Computed values

Within RPBE ΔSCF on r2SCAN+rVV10 geometries, a surface Si atom (bonded to 4 Ti and 3 Si, and to Sn of the adsorbate; level with the adsorbate-free surface's top heavy atom) beside intact adsorbed Sn(NMe2)4 on clean C54-TiSi2(001) (adsorbate coverage of 0.64 per nm²) (remark: its lab check passed, but had no case like this; the thin slab distorts; the surface is metastable, as it has a lower form; partly dissociated, with a bond stretched by over 18%; at best metastable, as a reacted form is lower) is found to have a Si 2p3/2 binding energy (referenced to the Fermi level, calibrated to one measured line) of 99.21 eV and an EB(Si 2p3/2) − EB(substrate Si 2p3/2) of 0.14 eV.
Within LAK with a full core hole on r2SCAN geometries, an O atom (neighbours Ga at 2.03 Å (which has 6 O), Ga at 2.03 Å (5 O), In at 2.21 Å (6 O), In at 2.21 Å (6 O)) in non-crystalline In-Ga oxide of metal composition In:Ga = 2:1 (quenched sample no. 2, free of defects, convolved with a 1 eV broadening function, energies calibrated on the observed peak of ZnO) (remark: such values missed their lab check; a learned potential made the glass) is found to have an O K-edge absorption threshold (taken at a cross-section of 0.25 Mb) of 531.94 eV, an O K-edge absorption centroid position in the 528–548 eV window of 538.74 eV, an energy of the 1st of 3 peaks in the oxygen K-edge X-ray absorption spectrum of 534.7 eV, an energy of the 2nd of 3 maxima in the oxygen K-edge X-ray absorption spectrum of 538.8 eV and an O K-edge XANES peak position (peak 3 of 3) of 541.0 eV.
Me-amd adsorbates on NiAl(100) with Al termination (1.49 nm² cell, Me-amd: N,N'-dimethylacetamidinate) was studied in RPBE//rev-vdW-DF2 (remark: not checked against measurements), where its adsorbate formation energy, averaged over all adsorbates at 0.7/nm², with respect to CH4(g), NH3(g) and H2(g) equals 3.44 eV, its adsorbate formation energy, averaged over all adsorbates at 1.3/nm², with respect to CH4(g), NH3(g) and H2(g) equals 3.55 eV, its adsorbate formation energy, averaged over all adsorbates at 2.0/nm², with respect to CH4(g), NH3(g) and H2(g) equals 3.73 eV, its adsorbate formation energy, averaged over all adsorbates at 2.7/nm², with respect to CH4(g), NH3(g) and H2(g) equals 3.87 eV, its adsorbate formation energy, averaged over all adsorbates at 3.3/nm², with respect to CH4(g), NH3(g) and H2(g) equals 4.35 eV and its adsorbate formation energy, averaged over all adsorbates at 4.0/nm², with respect to CH4(g), NH3(g) and H2(g) equals 5.11 eV.
Within ωB97M-V/SMD//B3LYP-D4 with 12 explicit outer waters, the aqueous half-reaction [MoO3F(H2O)2]⁻ + H⁺ + e⁻ ⇌ [MoOF(OH)3(H2O)]⁻ (remark: the method's mean absolute error on like measurements is 0.19 V) is found to have a standard reduction potential E° versus the standard hydrogen electrode of 0.26 V.
Within r2SCAN+rVV10, a free-standing (001) slab of monoclinic (P21/c) HfO2 with 6 cation layers (2×1 cell, bare, 1 Y_Hf + 1 H_i per 53 Å² cell, dopants in the second cation layer) (remark: not checked against measurements; includes a move of the H to the surface; the k-mesh can miss a band edge) is found to have an ionisation energy I for the face near the dopant sites of 6.38 eV, an ionisation potential of the surface furthest from the dopants of 7.40 eV, an EA (surface nearest the dopants) of 2.73 eV, an E_vac − E_CBM at the far surface of 3.75 eV and a calculated Eg (counting any surface states) of 3.65 eV.
the aqueous cleavage of the Zr-O bond of Zr(OH)3-OZr(OH)3 (a cluster model of ZrO2) by HF2⁻ (2 further explicit waters, etchant at 1 mol/L, a path on which the metal first binds the new group) was studied in ωB97M-V/SMD//B3LYP-D4 (remark: this method missed its lab check; includes the metal's uptake of water; the metal may hold too few waters; forms with a further bridge, which can be much lower, were left out), where its electronic energy of the entrance-channel complex relative to the separated-reactant asymptote equals -112.2 kJ/mol, its ΔE‡_el (separated reactants → TS1, Zr-F bond formation) equals -104.2 kJ/mol, its ΔEel(INT1, bond intact, new non-aqua ligand on the metal) vs. separated reactants equals -174.4 kJ/mol, its electronic energy at the second saddle point (forming Zr···F bond) with the separated reactants taken as zero equals -152.0 kJ/mol, its relative electronic energy of intermediate 2 with the bond uncleaved and a new ligand other than water at the metal center (separated reactants = 0) equals -215.9 kJ/mol and its electronic energy of the third transition state (hydrogen transfer) with respect to the separated reactants equals -158.9 kJ/mol.
Within HSE06-D3(BJ) on r2SCAN+rVV10 geometries, SnSSe over SnS2 (Se, Sn and S planes from the bottom up) at the AbC AcB/AbC BaC midpoint stacking (site order bottom to top, uppercase = anion, coherently strained layers) (remark: not checked against measurements; sensitive to the layer spacing, which this method didn't relax) is found to have a relative stacking energy (AbC AcB set to zero) of 26.01 meV per unit cell.
Within ωB97M-V/SMD//B3LYP-D4, the cleavage of the Si–C bond in SiF3-CH2CH2SiH3 (model cluster for SiC or SiCO) by aqueous F⁻ (extra explicit waters: 3, etchant: 1 M, mechanism: associative, path: alternative to the lowest found) (remark: this method missed its lab check) is found to have a maximum Gibbs energy rise from the reactants or any minimum to a later transition state at 25 °C of 136.4 kJ/mol.
gaseous MoO2MeCl (name: chloro(methyl)dioxomolybdenum) was studied in binary-encounter-Bethe (BEB) theory on G0W0 levels//ωB97X-D3(BJ) (remark: not checked against measurements), where its total electron-impact ionization cross section at 12 eV equals 0.0505 Å², its total electron-impact ionization cross section at 15 eV equals 1.18 Å², its total electron-impact ionization cross section at 20 eV equals 4.27 Å², its total electron-impact ionization cross section at 30 eV equals 8.60 Å², its total electron-impact ionization cross section at 50 eV equals 12.4 Å² and its total electron-impact ionization cross section at 70 eV equals 13.5 Å².
Ta replacing Ga (TaGa) in zincblende gallium monoarsenide (charge +1, spin 1/2, about D2d symmetry, nucleus: As with 4 Ga at 2.45 to 2.46 Å, 4.73 Å from the atom with the most spin, mean of 4 alike) was studied in hybrid DFT (HSE06) (remark: the isotropic part lacks core polarization; in a test radical the isotropic part was over 25% off the all-electron value), where its isotropic part of the ⁷⁵As hyperfine interaction equals -0.94 MHz and its axial hyperfine interaction parameter b for ⁷⁵As (where A∥ = a + 2b) equals 1.42 MHz.
Within r2SCAN ΔSCF on r2SCAN+rVV10 geometries, a C atom (bonded to H, 2 C and Ru, and to Ru of the surface) of intact adsorbed (2,4-dimethylpentadienyl)(ethylcyclopentadienyl)ruthenium on clean RuAl(110) (adsorbate coverage of 1.00 per nm²) (remark: its lab check passed, but had no case like this; partly dissociated, with a bond stretched by over 18%) is found to have a C 1s binding energy (referenced to the Fermi level, calibrated to one measured line) of 284.86 eV.
Within HSE06 on r2SCAN geometries, an O atom (bonded to 2 Ga and 2 Zn; to 1 Ga and 2 Zn without the defect; 2.75 Å from the defect) at interstitial H (charge -1; as H on metal; nearest metals Ga at 1.6 Å, Zn at 2.5 Å, Zn at 3.0 Å, Zn at 3.1 Å and Zn at 3.2 Å) in non-crystalline Ga-Zn oxide of metal composition Ga:Zn = 2:1 (remark: such values missed their lab check; a learned potential made the glass; usually not the lowest form at this charge; the sign means little, as η is near 1) is found to have a ¹⁷O quadrupole coupling C_Q (eQV_zz/h) of 2.32 MHz.